DFT results

TaMoN(001) [P4/nmm] on a VN(100) [Fm$\bar{3}$m] substrate; r²SCAN+rVV10; interface separation energy 1.24 J/m^2; shortest film–substrate distance 2.50 Å; ΔΦ (TaMoN relative to VN) -1.04 eV
junction between AgNbO$_{3}$ and SrHfO$_{3}$, pseudomorphic on NdScO$_{3}$(001); a dielectric-dependent hybrid with spin–orbit coupling; valence band lineup (AgNbO$_{3}$ measured from SrHfO$_{3}$) 1.26 eV; calculated bandgap of AgNbO$_{3}$ 2.22 eV; calculated bandgap of SrHfO$_{3}$ 6.32 eV
NiAl(110) [Pm$\bar{3}$m] on a GeO$_{2}$(110) [P4$_{2}$/mnm] substrate; r²SCAN+rVV10; shortest film–substrate distance 1.84 Å; interface dipole barrier -1.24 eV
SiO$_{2}$(100) [P4$_{1}$2$_{1}$2]/AlInP$_{2}$(100) [P$\bar{4}$m2] [zincblende (110)] interface; r²SCAN+rVV10 with HSE06 band edges; valence band lineup (SiO$_{2}$ measured from AlInP$_{2}$) -3.69 eV; conduction band lineup (SiO$_{2}$ measured from AlInP$_{2}$) 1.68 eV
AlP(110) [F$\bar{4}$3m]/ZnSe(110) [F$\bar{4}$3m] interface; r²SCAN+rVV10 with HSE06 band edges; valence band lineup (AlP measured from ZnSe) -0.195 eV; conduction band lineup (AlP measured from ZnSe) -0.271 eV
Ti$_{3}$InN(111) [Pm$\bar{3}$m] on an AlN(0001)A [P6$_{3}$mc] substrate, fit 2; r²SCAN+rVV10 (remark: this method failed a lab check: work of separation); interface separation energy 4.55 J/m^2
TeO$_{3}$(01$\bar{1}$2) [R$\bar{3}$c] on a Ga$_{2}$O$_{3}$(01$\bar{1}$2) [R$\bar{3}$c] substrate, fit 2; r²SCAN+rVV10; interface separation energy 2.18 J/m^2; shortest film–substrate distance 1.86 Å; interface dipole barrier 2.16 eV
Pt$_{3}$Te$_{4}$(0001) [R$\bar{3}$m] on an AlN(10$\bar{1}$0) [P6$_{3}$mc] substrate; r²SCAN+rVV10; shortest film–substrate distance 2.81 Å; interface dipole barrier -0.0868 eV
P63/mmc MoS2(0001) on P-3m1 HfSe2(0001); r²SCAN+rVV10; interface separation energy 0.281 J/m^2; shortest film–substrate distance 3.38 Å; interface dipole barrier 0.0197 eV
HfCa$_{2}$GeO$_{6}$ in P2$_{1}$/c; r²SCAN; magnetic moment 0.00 μB per atom
P63mc GaN(10-10) on P2/c InTaO4(010); r²SCAN+rVV10 with HSE06 band edges; valence band lineup (GaN measured from InTaO$_{4}$) 2.08 eV; conduction band lineup (GaN measured from InTaO$_{4}$) -0.0805 eV
LaYScAlO6 in P42; r²SCAN; ρ 5.60 g/cm³; energy above the lowest-energy combination of other phases 43 meV/atom; E$_{coh}$ 6.97 eV/atom
YF$_{3}$(101) [Pnma] on a GdNbO$_{4}$(010) [C2/c] substrate; r²SCAN+rVV10; interface separation energy 0.934 J/m^2; shortest film–substrate distance 2.22 Å; interface dipole barrier -0.0862 eV
CaF$_{2}$(110) [Fm$\bar{3}$m]/HfSe$_{3}$(001) [P2$_{1}$/m] interface; r²SCAN+rVV10 with HSE06 band edges; valence band lineup (CaF$_{2}$ measured from HfSe$_{3}$) -3.13 eV; conduction band lineup (CaF$_{2}$ measured from HfSe$_{3}$) 5.54 eV
MoTe$_{2}$(0001) [P6$_{3}$/mmc] on a MgCl$_{2}$(0001) [P$\bar{3}$m1] substrate; r²SCAN+rVV10; interface separation energy 0.238 J/m^2; shortest film–substrate distance 3.97 Å; interface dipole barrier 0.181 eV
SrF$_{2}$(110) [Fm$\bar{3}$m]/ZnSe(110) [F$\bar{4}$3m] interface; r²SCAN+rVV10 with HSE06 band edges; valence band lineup (SrF$_{2}$ measured from ZnSe) -4.78 eV; conduction band lineup (SrF$_{2}$ measured from ZnSe) 1.95 eV